{"formula": "HfIr6InB", "sg": "No. 216", "xc": "r2SCAN", "energy above competing phases [meV/atom]": 20, "states at Fermi level [per eV per atom]": 0.32}